Simulation summary

In2O3 (Ia-3) doped with phosphorus to 9.5×10²⁰ cm⁻³ (3.12% of the indium sites), dopants neutral and periodically repeated, 6-fold coordinated by O, cell held at the undoped r2SCAN lattice, Wyckoff site symmetry 2 / r²SCAN (remark: not checked against measurements) / linear lattice strain per dopant density 1.86 Å³ / calculated change in the band gap from the dopants' lattice strain alone -0.030 eV